{"formula": "SiP", "sg": "P63/mmc", "xc": "DFT-LDA", "remark": "doubtful: it includes the strain energy of another functional's geometry", "relative energy vs. the R-3m polymorph [meV/atom]": 119.9}
{"formula": "scheelite-type yttrium orthovanadate", "xc": "BEEF-vdW", "computed band gap [eV]": 2.67, "expt.": "YVO4 (I41/amd): band gap = 3.7 eV (host lattice of activated phosphor)"}
{"formula": "V3W5", "sg": "Im-3m", "xc": "PBEsol+DMFT", "maximum dynamically screened moment of a d shell in the paramagnetic state [Bohr magnetons]": 0.072, "highest instantaneous on-site magnetic moment of the d electrons [Bohr magnetons]": 1.779, "quasiparticle mass enhancement": 1.090}
{"formula": "Cu2ZnHfS4", "sg": "I-42m", "case": "+0.8% biaxial strain in the (001) plane", "xc": "PET-MAD-S 1.6+D3(BJ) (machine-learned potential)", "strain energy [meV/atom]": 0.541, "average in-plane stress (σxx + σyy)/2 (tensile > 0) [GPa]": 0.560}
{"formula": "CaCdSi", "sg": "Cmcm", "xc": "SG4", "average DOS within approximately ±0.4 eV of the Fermi level [states/eV per atom]": 0.229}
{"formula": "Li2LaLuTe4", "sg": "P2/m", "xc": "DFT (PBEsol)", "remark": "doubtful", "orientationally averaged electronic relative permittivity εr,∞": 8.996, "zero-frequency electronic refractive index (directional average)": 2.999}
{"formula": "TiNb5C3", "sg": "P31m", "xc": "r2SCAN meta-GGA", "ρ_calc [g cm⁻³]": 7.271, "average nearest-neighbor distance ⟨dNN⟩ [Å]": 2.178, "lattice parameter along the a axis [Å]": 5.398, "unit cell dimension c [Å]": 4.964, "average distance from Nb to its 3 nearest neighbors [Å]": 2.190, "average distance from Ti to its 3 nearest neighbors [Å]": 2.166}
{"formula": "CuInSnSe4", "sg": "I-4", "xc": "r2SCAN meta-GGA", "remark": "without LO-TO splitting", "highest Γ-point phonon frequency [cm⁻¹]": 226}
{"formula": "HfSnSSe3", "sg": "P3m1", "case": "at 1.5 GPa", "xc": "r2SCAN+rVV10", "lattice parameter along the a axis [Å]": 3.730, "unit cell dimension c [Å]": 11.96, "ρ_calc [g cm⁻³]": 6.522, "average nearest-neighbor distance ⟨dNN⟩ [Å]": 2.635}
{"formula": "calcite-type strontium carbonate", "xc": "DFT (PBEsol)", "highest Γ-point phonon frequency of the simulation cell [cm⁻¹]": 1426}
{"formula": "BeCd4Se3Te2", "sg": "Imm2", "case": "at 2 GPa", "xc": "DFT (PBEsol)", "remark": "without LO-TO splitting", "highest Γ-point phonon frequency [cm⁻¹]": 448}
{"formula": "VNi5", "sg": "P-62m", "xc": "HISS", "computed band gap [eV]": 0.00}
{"formula": "Th2N2BrCl", "sg": "P4mm", "xc": "r2SCAN meta-GGA", "static dielectric constant": 22.0}
{"formula": "TaNbAg", "sg": "P4/nmm", "xc": "DFT (PBEsol)", "formation energy from the elements [eV per atom]": 0.11}
{"formula": "Sn5SeTe4", "sg": "R-3m", "xc": "r2SCAN meta-GGA", "average volume per atom [Å3/atom]": 31.2}
{"formula": "YAgSi", "sg": "P-62m", "xc": "PET-OMat-S (machine-learned potential)", "formation energy from the elements [eV per atom]": -0.61}